Computed values

With PBEsol, we obtain for CsCl-type RhIn (Pm-3m) a B_0 of 175 GPa.

With PBEsol, we obtain for anti-rutile Ti2N a B_0 of 218 GPa.